Calculated properties

Within r2SCAN meta-GGA, a Br_O center (4-fold site) in perovskite O3VY (space group Pnma, #62) (1-in-24 replacement) is found to have a unit cell dimension a of 5.593 Å, a unit cell dimension b of 7.866 Å, a c-axis lattice parameter of 5.329 Å, an avg. dopant–NN distance (4 neighbors) of 2.519 Å and a relative change in mean atomic volume of 4.443 %.
Within HSE06 hybrid DFT, a Va_Ni^× center in B2MoNi (space group P21/m, #11) (32-atom host supercell, chemical potentials taken from the elemental phases) (remark: doubtful: it includes the strain energy of another functional's geometry) is found to have a ΔEf of 1.72 eV.
An Al_Zn center (next to 1 Se and 3 Te) in MgSe2Te2Zn3 (space group P3m1, #156) (1-in-12 replacement) was studied in r2SCAN meta-GGA, where its unit cell dimension a equals 4.229 Å, its c-axis lattice parameter equals 13.99 Å, its avg. dopant–NN distance (4 neighbors) equals 2.599 Å and its relative change in mean atomic volume equals 1.228 %.
A neutral Nb vacancy (site 3 of 5) in TaNb7AsP7 (space group P2) (32-atom cell) was studied in r2SCAN-L, where its density of states within about 0.4 eV of the Fermi energy equals 0.426 states/eV per atom.
A (100) thin film of NiRu3Y4 (~7 Å slab cut parallel to {110} of the cubic parent structure, with Pt occupying the outermost Ni sites) was studied in HSE06 hybrid DFT, where its work function equals 3.79 eV.
Within r2SCAN meta-GGA, Zn substituting for Pd (site 4 of 4) in Pd9GaSn2 (space group P4/mmm) (5.56% Zn) is found to have a c-axis lattice parameter of 11.92 Å, an avg. dopant–NN distance (12 neighbors) of 2.776 Å and a relative change in mean atomic volume of -0.090 %.
A neutral Cu interstitial in TiAgF6 (space group P-1) (32-atom cell, from the pure elements) was studied in DFT (PBEsol) (remark: doubtful), where its ΔEf equals -1.69 eV.
A neutral C interstitial in Mo12PtSi3 (space group Pmmm) (32-atom cell, from the pure elements) was studied in r2SCAN meta-GGA, where its ΔEf equals 2.96 eV.
Within r2SCAN meta-GGA, a (001) thin film of Au4In3Pd2 (thickness ≈ 8 Å, indices referred to the ordered cell, Ga substituted for the outermost In) is found to have a density of states within about 0.2 eV of the Fermi energy of 0.323 states/eV per atom.
Within r2SCAN meta-GGA, a Cd_Si center in ilmenite-type magnesium metasilicate (1-in-8 replacement) is found to have a theoretical largest Eg near the Fermi energy of 5.109 eV and a theoretical E_LUMO − E_HOMO of 0.712 eV. Experiment gives undoped MgSiO3 (enstatite, Pbca) a band gap of 8.8 eV (300 K, normal-incidence specular reflectance).
Within r2SCAN+rVV10, a Va_Zn^× center in FeGa2Ir4Zn (space group P4/mmm, #123) (32-atom host supercell, chemical potentials taken from the elemental phases) (remark: doubtful: it includes the strain energy of another functional's geometry) is found to have a ΔEf of 1.96 eV.
Within BEEF-vdW, a H_i^× center in MoNb2Si8W (space group Cmm2, #35) (36-atom host supercell, chemical potentials taken from the elemental phases) (remark: doubtful: it includes the strain energy of another functional's geometry) is found to have a ΔEf of 0.72 eV.
A Mg_Si center in CoNiSi (space group Pnma, #62) (1-in-8 replacement) was studied in DFT (PBEsol), where its spin polarisation in the vicinity of the Fermi level equals -1.95 %.
Within HSE12s, Nb14SnZn (space group P4/mmm, #123) is found to have a density of states within about 0.4 eV of the Fermi energy of 0.890 states/eV per atom.
Within TASK, Ru substituting for Hf (8-fold site) in Hf5Si3 (space group P63/mcm) (1 in 20) is found to have a density of states within about 0.4 eV of the Fermi energy of 0.464 states/eV per atom.
Within SevenNet-l3i5+D3(BJ) (machine-learned potential), an O_i^× center in rubidium copper trichloride (space group I4/mmm, #139) (30-atom host supercell, chemical potentials taken from the elemental phases) is found to have a ΔEf of 0.71 eV.
Within DFT (PBEsol), the (111) In2NZr6 surface (space group Fm-3m, #225) (d_slab = 5.1 Å) (remark: doubtful) is found to have a density of states within about 0.2 eV of the Fermi energy of 1.374 states/eV per atom.
Ta substituting for Ca (next to 3 Ga, 7 In and 3 Pt) in Ca2Pt2In3Ga (space group Cm) (1 in 8) was studied in WC (remark: doubtful: it includes the strain energy of another functional's geometry), where its substitutional energy equals 2.96 eV.
A Va_S^× center (next to 4 Hg) in Hg3S2Se4Zn3 (space group P3m1, #156) (supercell size: 48 atoms) was studied in r2SCAN+D3(BJ)-ATM, where its theoretical largest Eg near the Fermi energy equals 0.646 eV and its theoretical E_LUMO − E_HOMO equals 0.646 eV.
A Cd_Sc center (next to 2 In, 2 Mg and 8 Sc) in InMgSc6 (space group P4/mmm, #123) (1-in-24 replacement) was studied in HSE06 hybrid DFT, where its density of states within about 0.4 eV of the Fermi energy equals 1.012 states/eV per atom.
Within r2SCAN meta-GGA, Cd2SeTe2Zn (space group P3m1, #156) is found to have a unit cell dimension a of 4.425 Å and a c-axis lattice parameter of 21.82 Å.
An As_Se center (site 3 of 5) in Hf2S3Se5Sn2 (space group P3m1, #156) (1-in-15 replacement) was studied in DFT-LDA (remark: doubtful: it includes the strain energy of another functional's geometry), where its substitutional energy equals 1.95 eV.
the (100) AgAl2CuS4 surface (space group I-42m, #121) (d_slab = 13.3 Å) was studied in sX-LDA, where its valence band maximum below the vacuum level equals 6.68 eV.
Within rVV10, a two-dimensional crystal of Te6V2Zr (space group C2/m, #12) (2 ML) (remark: doubtful: the cells may differ in a second way, such as a distortion that only some of them made, so their differences needn't come from the stated change) is found to have a density of states within about 0.2 eV of the Fermi energy of 0.588 states/eV per atom, a spin polarisation in the vicinity of the Fermi level of 64.63 % and a maximum atom-resolved spin moment of 1.469 Bohr magnetons.